[HSE06] HfO2 (Pca2_1, No. 29), pair made of a H interstitial and Ti on the Hf site, charge +2, spin 1/2, about C1 symmetry, nucleus: Hf with 7 O at 2.11 to 2.22 Å, 2.16 Å from the atom with the most spin (remark: hardly checked against measurements for such a metal; the electron may be partly the host's own; the isotropic part lacks core polarization): ¹⁷⁷Hf isotropic hyperfine parameter a_iso = -13.7 MHz, dipolar ¹⁷⁷Hf hyperfine coupling constant T (A∥ = a_iso + 2T) = -0.49 MHz
[DD-PBE0 on HSE06 geometries] HfZrO4 (Pc), F on O's site next to Y on Hf's site, polar orthorhombic phase, Hf and Zr in alternate (001) planes, charge -1, spin 1/2, on the O site with 1 Hf and 2 Zr at a mean 2.11 Å, about C1 symmetry, nucleus: Hf with 7 O at 2.06 to 2.23 Å, 3.39 Å from the atom with the most spin (remark: hardly checked against measurements for such a metal; this charge is never the stable one; the isotropic part lacks core polarization): ¹⁷⁷Hf isotropic hyperfine parameter a_iso = 27.9 MHz, dipolar ¹⁷⁷Hf hyperfine coupling constant T (A∥ = a_iso + 2T) = -0.86 MHz